Calculations on BaBr2·2H2O [C2/c] with DFT (r2SCAN) yield an rms displacement of H along the a axis at 298 K of 0.195 Å, an rms displacement of H along the b axis at 298 K of 0.202 Å, a u_rms,∥c(H, 298 K) of 0.216 Å, an rms displacement of Br along the a axis at 298 K of 0.135 Å, an rms displacement of Br along the b axis at 298 K of 0.139 Å and a u_rms,∥c(Br, 298 K) of 0.162 Å.
With r2SCAN+rVV10, we obtain for SnS2 [R-3m] a u_rms,∥c(Sn, 298 K) of 0.143 Å, an rms thermal displacement of Sn atoms normal to the c axis at 298 K of 0.082 Å, a u_rms,∥c(S, 298 K) of 0.113 Å and an rms thermal displacement of S atoms normal to the c axis at 298 K of 0.102 Å.
Calculations on Ba4PdTi2O10 [Cmce] with DFT (r2SCAN) yield an rms displacement of Ti along the a axis at 298 K of 0.065 Å, an rms displacement of Ti along the b axis at 298 K of 0.071 Å, a u_rms,∥c(Ti, 298 K) of 0.067 Å, an rms displacement of O along the a axis at 298 K of 0.094 Å, an rms displacement of O along the b axis at 298 K of 0.093 Å and a u_rms,∥c(O, 298 K) of 0.104 Å.
With r2SCAN+rVV10, we obtain for RbK2Br3 [P-3m1] a u_rms,∥c(Rb, 298 K) of 0.167 Å, an rms thermal displacement of Rb atoms normal to the c axis at 298 K of 0.169 Å, a u_rms,∥c(K, 298 K) of 0.168 Å, an rms thermal displacement of K atoms normal to the c axis at 298 K of 0.167 Å, a u_rms,∥c(Br, 298 K) of 0.167 Å and an rms thermal displacement of Br atoms normal to the c axis at 298 K of 0.168 Å.
With DFT (r2SCAN), we obtain for chenite Pb4Cu(SO4)2(OH)6 an rms displacement of Pb along the a axis at 298 K of 0.122 Å, an rms displacement of Pb along the b axis at 298 K of 0.114 Å, a u_rms,∥c(Pb, 298 K) of 0.110 Å, an rms displacement of Cu along the a axis at 298 K of 0.102 Å, an rms displacement of Cu along the b axis at 298 K of 0.114 Å and a u_rms,∥c(Cu, 298 K) of 0.118 Å.
Calculations on Sr3ZnPtO6 [R-3c] with DFT (r2SCAN) yield a u_rms,∥c(Sr, 298 K) of 0.080 Å, an rms thermal displacement of Sr atoms normal to the c axis at 298 K of 0.075 Å, a u_rms,∥c(Zn, 298 K) of 0.070 Å, an rms thermal displacement of Zn atoms normal to the c axis at 298 K of 0.094 Å, a u_rms,∥c(Pt, 298 K) of 0.053 Å and an rms thermal displacement of Pt atoms normal to the c axis at 298 K of 0.057 Å.
Calculations on dicopper sulfide [P43212] with DFT (r2SCAN) yield a u_rms,∥c(Cu, 298 K) of 0.122 Å, an rms thermal displacement of Cu atoms normal to the c axis at 298 K of 0.117 Å, a u_rms,∥c(S, 298 K) of 0.103 Å and an rms thermal displacement of S atoms normal to the c axis at 298 K of 0.096 Å.
With r2SCAN+rVV10, we obtain for Tl3Sc3PaS8 [R-3m] a u_rms,∥c(Tl, 298 K) of 0.156 Å, an rms thermal displacement of Tl atoms normal to the c axis at 298 K of 0.160 Å, a u_rms,∥c(Sc, 298 K) of 0.110 Å, an rms thermal displacement of Sc atoms normal to the c axis at 298 K of 0.087 Å, a u_rms,∥c(Pa, 298 K) of 0.120 Å and an rms thermal displacement of Pa atoms normal to the c axis at 298 K of 0.079 Å.
Calculations on Mn2CrO4 [C2/c] with r2SCAN+U yield an rms displacement of O along the a axis at 298 K of 0.072 Å, an rms displacement of O along the b axis at 298 K of 0.074 Å and a u_rms,∥c(O, 298 K) of 0.074 Å.
With r2SCAN+rVV10, we obtain for SrIn2S4 [Cccm] an rms displacement of Sr along the a axis at 298 K of 0.128 Å, an rms displacement of Sr along the b axis at 298 K of 0.113 Å, a u_rms,∥c(Sr, 298 K) of 0.104 Å, an rms displacement of In along the a axis at 298 K of 0.087 Å, an rms displacement of In along the b axis at 298 K of 0.126 Å and a u_rms,∥c(In, 298 K) of 0.125 Å.
Calculations on MgB2O4 [C2/c] with DFT (r2SCAN) yield an rms displacement of O along the a axis at 298 K of 0.064 Å, an rms displacement of O along the b axis at 298 K of 0.064 Å and a u_rms,∥c(O, 298 K) of 0.059 Å.
With DFT (r2SCAN), we obtain for NbS [P-6m2] a u_rms,∥c(Nb, 298 K) of 0.055 Å, an rms thermal displacement of Nb atoms normal to the c axis at 298 K of 0.061 Å, a u_rms,∥c(S, 298 K) of 0.062 Å and an rms thermal displacement of S atoms normal to the c axis at 298 K of 0.062 Å.
With r2SCAN+rVV10, we obtain for MgGaAlTe4 [I-4] a u_rms,∥c(Te, 298 K) of 0.118 Å and an rms thermal displacement of Te atoms normal to the c axis at 298 K of 0.119 Å.
With DFT (r2SCAN), we obtain for alpha-silver gallate [R-3m] a u_rms,∥c(Ag, 298 K) of 0.067 Å, an rms thermal displacement of Ag atoms normal to the c axis at 298 K of 0.096 Å, a u_rms,∥c(Ga, 298 K) of 0.074 Å, an rms thermal displacement of Ga atoms normal to the c axis at 298 K of 0.062 Å, a u_rms,∥c(O, 298 K) of 0.070 Å and an rms thermal displacement of O atoms normal to the c axis at 298 K of 0.074 Å.
Calculations on DySCl [P21/c] with DFT (r2SCAN) yield an rms displacement of Dy along the a axis at 298 K of 0.088 Å, an rms displacement of Dy along the b axis at 298 K of 0.083 Å, a u_rms,∥c(Dy, 298 K) of 0.087 Å, an rms displacement of S along the a axis at 298 K of 0.102 Å, an rms displacement of S along the b axis at 298 K of 0.085 Å and a u_rms,∥c(S, 298 K) of 0.086 Å.
With r2SCAN+rVV10, we obtain for beta-zirconium chloronitride a u_rms,∥c(Zr, 298 K) of 0.075 Å, an rms thermal displacement of Zr atoms normal to the c axis at 298 K of 0.062 Å, a u_rms,∥c(N, 298 K) of 0.081 Å, an rms thermal displacement of N atoms normal to the c axis at 298 K of 0.071 Å, a u_rms,∥c(Cl, 298 K) of 0.087 Å and an rms thermal displacement of Cl atoms normal to the c axis at 298 K of 0.095 Å.
With DFT (r2SCAN), we obtain for BeZnSn2As4 [I-4] a u_rms,∥c(Be, 298 K) of 0.102 Å, an rms thermal displacement of Be atoms normal to the c axis at 298 K of 0.104 Å, a u_rms,∥c(Zn, 298 K) of 0.104 Å, an rms thermal displacement of Zn atoms normal to the c axis at 298 K of 0.105 Å, a u_rms,∥c(Sn, 298 K) of 0.092 Å and an rms thermal displacement of Sn atoms normal to the c axis at 298 K of 0.092 Å.
With DFT (r2SCAN), we obtain for beta-ZrSi [Cmcm] an rms displacement of Zr along the a axis at 298 K of 0.059 Å, an rms displacement of Zr along the b axis at 298 K of 0.056 Å, a u_rms,∥c(Zr, 298 K) of 0.058 Å, an rms displacement of Si along the a axis at 298 K of 0.067 Å, an rms displacement of Si along the b axis at 298 K of 0.065 Å and a u_rms,∥c(Si, 298 K) of 0.062 Å.
With DFT (r2SCAN), we obtain for ZnIn2SnO6 [R3] a u_rms,∥c(O, 298 K) of 0.082 Å and an rms thermal displacement of O atoms normal to the c axis at 298 K of 0.074 Å.
Calculations on palladium phosphide sulfide [Pbcn] with r2SCAN+rVV10 yield an rms displacement of S along the a axis at 298 K of 0.109 Å, an rms displacement of S along the b axis at 298 K of 0.073 Å and a u_rms,∥c(S, 298 K) of 0.072 Å.
Calculations on La3SbO7 [Cmcm] with DFT (r2SCAN) yield an rms displacement of La along the a axis at 298 K of 0.084 Å, an rms displacement of La along the b axis at 298 K of 0.070 Å, a u_rms,∥c(La, 298 K) of 0.065 Å, an rms displacement of Sb along the a axis at 298 K of 0.059 Å, an rms displacement of Sb along the b axis at 298 K of 0.054 Å and a u_rms,∥c(Sb, 298 K) of 0.053 Å.
With DFT (r2SCAN), we obtain for L10 iron palladium a u_rms,∥c(Fe, 298 K) of 0.068 Å, an rms thermal displacement of Fe atoms normal to the c axis at 298 K of 0.084 Å, a u_rms,∥c(Pd, 298 K) of 0.082 Å and an rms thermal displacement of Pd atoms normal to the c axis at 298 K of 0.065 Å.
With DFT (r2SCAN), we obtain for Ho6WO12 [R-3] a u_rms,∥c(Ho, 298 K) of 0.063 Å, an rms thermal displacement of Ho atoms normal to the c axis at 298 K of 0.066 Å, a u_rms,∥c(W, 298 K) of 0.056 Å, an rms thermal displacement of W atoms normal to the c axis at 298 K of 0.055 Å, a u_rms,∥c(O, 298 K) of 0.076 Å and an rms thermal displacement of O atoms normal to the c axis at 298 K of 0.079 Å.
Calculations on YIrAl [Pnma] with DFT (r2SCAN) yield an rms displacement of Y along the a axis at 298 K of 0.081 Å, an rms displacement of Y along the b axis at 298 K of 0.084 Å, a u_rms,∥c(Y, 298 K) of 0.078 Å, an rms displacement of Ir along the a axis at 298 K of 0.078 Å, an rms displacement of Ir along the b axis at 298 K of 0.081 Å and a u_rms,∥c(Ir, 298 K) of 0.079 Å.
With r2SCAN+U, we obtain for Ba2Mn2O5 [Pbam] an rms displacement of Ba along the a axis at 298 K of 0.074 Å, an rms displacement of Ba along the b axis at 298 K of 0.072 Å, a u_rms,∥c(Ba, 298 K) of 0.068 Å, an rms displacement of Mn along the a axis at 298 K of 0.061 Å, an rms displacement of Mn along the b axis at 298 K of 0.061 Å and a u_rms,∥c(Mn, 298 K) of 0.058 Å.
Calculations on Ba6Mg11F34 [P-1] with DFT (r2SCAN) yield an rms displacement of F along the a axis at 298 K of 0.107 Å, an rms displacement of F along the b axis at 298 K of 0.107 Å and a u_rms,∥c(F, 298 K) of 0.109 Å.
With r2SCAN+rVV10, we obtain for (H3O)Nd(SO4)2 [P21/c] an rms displacement of Nd along the a axis at 298 K of 0.092 Å, an rms displacement of Nd along the b axis at 298 K of 0.072 Å, a u_rms,∥c(Nd, 298 K) of 0.080 Å, an rms displacement of H along the a axis at 298 K of 0.183 Å, an rms displacement of H along the b axis at 298 K of 0.230 Å and a u_rms,∥c(H, 298 K) of 0.209 Å.
With r2SCAN+U+rVV10, we obtain for NH4V(NH3)O(PO4) [P21] an rms displacement of O along the a axis at 298 K of 0.123 Å, an rms displacement of O along the b axis at 298 K of 0.113 Å, a u_rms,∥c(O, 298 K) of 0.125 Å, an rms displacement of N along the a axis at 298 K of 0.116 Å, an rms displacement of N along the b axis at 298 K of 0.118 Å and a u_rms,∥c(N, 298 K) of 0.126 Å.
With DFT (r2SCAN), we obtain for Zr2TaC2 [C2/c] an rms displacement of Zr along the a axis at 298 K of 0.060 Å, an rms displacement of Zr along the b axis at 298 K of 0.054 Å, a u_rms,∥c(Zr, 298 K) of 0.059 Å, an rms displacement of Ta along the a axis at 298 K of 0.049 Å, an rms displacement of Ta along the b axis at 298 K of 0.052 Å and a u_rms,∥c(Ta, 298 K) of 0.048 Å.
Calculations on Bi2MgO4 [C2/m] with DFT (r2SCAN) yield an rms displacement of O along the a axis at 298 K of 0.097 Å, an rms displacement of O along the b axis at 298 K of 0.093 Å and a u_rms,∥c(O, 298 K) of 0.091 Å.
With DFT (r2SCAN), we obtain for Na2CuP2O7 [C2/c] an rms displacement of P along the a axis at 298 K of 0.086 Å, an rms displacement of P along the b axis at 298 K of 0.084 Å, a u_rms,∥c(P, 298 K) of 0.090 Å, an rms displacement of O along the a axis at 298 K of 0.108 Å, an rms displacement of O along the b axis at 298 K of 0.118 Å and a u_rms,∥c(O, 298 K) of 0.122 Å.
With DFT (r2SCAN), we obtain for OsPS [P21/c] an rms displacement of S along the a axis at 298 K of 0.053 Å, an rms displacement of S along the b axis at 298 K of 0.052 Å and a u_rms,∥c(S, 298 K) of 0.052 Å.